Simulation summary

crystal & method & remark & min. Ta-Ta interatomic distance, d$_{min}$ [Å] \\
\hline
the Σ9 (111)/(-1-15)[1-10] asymmetric tilt grain boundary in bcc Ta & DFT (r2SCAN) & may depend on the cell's size & 2.54 \\